Q: What does PBEsol ΔSCF on HSE06 geometries give for a Si atom (bonded to 3 O at 1.60 to 1.66 Å and 1 C at 2.03 Å; 1.2 Å from the defect's centre; 1.1 Å into the amorphous SiO2 from the interface at the C face (000-1) of 4H-SiC) at an O vacancy (charge 0; 0.7 Å into the amorphous SiO2 from the interface at the C face (000-1) of 4H-SiC) in a stack of SiO2 on 4H-SiC(0001) and (000-1) (remark: atoms' shifts narrowly missed their lab check; one small model of the interface; the frozen core made Si's shifts 12% too large in test molecules)?
A: The Si 2p core-level shift relative to the same atom in the defect-free structure is -0.30 eV, the initial-state contribution to the Si 2p core-level shift relative to the same atom without the defect is 0.09 eV and the screening part of the defect-induced Si 2p core-level shift (same atom, with vs. without the defect) is -0.39 eV.

Task: estimate the r2SCAN ΔSCF on HSE06 geometries result for a Si atom (bonded to 3 O at 1.63 to 1.67 Å and 1 Si at 2.48 Å; 1.3 Å from the defect's centre; 5.3 Å into the amorphous SiO2 from the other interface) at an O vacancy (charge 0; 5.1 Å into the amorphous SiO2 from the interface) in a stack of SiO2 on Si3N4 (remark: atoms' shifts narrowly missed their lab check; one small model of the interface; the frozen core made Si's shifts 12% too large in test molecules; includes this model's interface dipole).
Answer: Si 2p BE shift (reference: mean peak position inside the amorphous Si3N4, defect absent) 1.09 eV

Q: What does HSE06 ΔSCF give for a Si atom (bonded to 1 S at 2.18 Å and 3 Si at 2.33 to 2.41 Å; bonded to the added S; 0.8 Å into the Si from the interface) at a Si dangling bond (backed by three Si, a model of the Pb1 centre) with added S (charge +1; at the interface) in a stack of SiO2 on Si(001) (remark: atoms' shifts narrowly missed their lab check; one small model of the interface; the frozen core made Si's shifts 12% too large in test molecules)?
A: The Si 2p binding energy shift with respect to the average in the interior of defect-free silicon is 0.89 eV.

Q: What does r2SCAN ΔSCF give for Si on La's site next to Si on La's site in hexagonal La2O3 [P-3m1] (charge 0, atom: Si with 4 O at 1.64 to 1.67 Å, part of the defect) (remark: such values missed their lab check; the frozen core may make Si's shifts 10 to 20% too large)?
A: The Si 2p BE shift referenced to the silicon-on-lanthanum defect with charge +1 is -0.38 eV, the initial-state component of the Si 2p XPS chemical shift, referenced to silicon substituting for lanthanum in the +1 charge state is -0.37 eV and the final-state contribution to the Si 2p core-level shift relative to Si on the La site in charge state +1 is -0.01 eV.

Q: What does r2SCAN ΔSCF on HSE06 geometries give for a Si atom (bonded to 1 H at 1.47 Å, 2 Si at 2.31 to 2.33 Å and 1 Ge at 2.39 Å; bonded to the added H; 1.5 Å into the Si0.75Ge0.25 from the Si0.75Ge0.25/SiO2 interface at the channel's upper face) at a Si vacancy with added 4 H (charge 0; 3.0 Å into the Si0.75Ge0.25 from the Si0.75Ge0.25/SiO2 interface at the channel's upper face) in a stack of HfO2/SiO2 gate stack on Si0.75Ge0.25(001) biaxially strained to Si (remark: atoms' shifts narrowly missed their lab check; one small model of the interface; the alloy is an ordered stand-in; the frozen core made Si's shifts 12% too large in test molecules)?
A: The Si 2p core-level shift relative to the same atom in the defect-free structure is -0.01 eV.

Task: estimate the HSE06 ΔSCF result for a Si atom (bonded to 3 O at 1.63 to 1.64 Å and 1 N at 1.72 Å; bonded to the added O; 2.7 Å into the amorphous Si4O5N2 from the interface) at an N dangling bond (backed by two Si) with O in place of the N (charge 0; 3.6 Å into the amorphous Si4O5N2 from the interface) in a stack of Si4O5N2 on Si(001) (remark: atoms' shifts narrowly missed their lab check; one small model of the interface; the frozen core made Si's shifts 12% too large in test molecules).
Answer: Si 2p core-level shift relative to the same atom in the defect-free structure 0.40 eV

Task: estimate the r2SCAN ΔSCF on HSE06 geometries result for a Si atom (bonded to 1 H at 1.62 Å, 2 Si at 2.33 to 2.34 Å and 2 Ge at 2.37 to 2.58 Å; bonded to the added H; 8.9 Å into the Si0.5Ge0.5 from the interface) at interstitial H (charge -1; 7.9 Å into the Si0.5Ge0.5 from the interface) in a stack of SiO2 on Si0.5Ge0.5(001) pseudomorphic to Si (remark: atoms' shifts narrowly missed their lab check; one small model of the interface; the alloy is an ordered stand-in; the frozen core made Si's shifts 12% too large in test molecules).
Answer: shift in the silicon 2p core-electron binding energy from its mean inside the pristine Si0.5Ge0.5 -0.45 eV

Q: What does PBEsol ΔSCF on r2SCAN geometries give for Si on the B site paired with Si on the B site in h-boron nitride [P63/mmc] (at the measured lattice, charge 0, atom: Si with 4 N at 1.64 to 1.95 Å, part of the defect) (remark: such values missed their lab check; the frozen core may make Si's shifts 10 to 20% too large)?
A: The Si 2p BE shift referenced to the silicon-on-boron defect with charge +1 is -0.77 eV.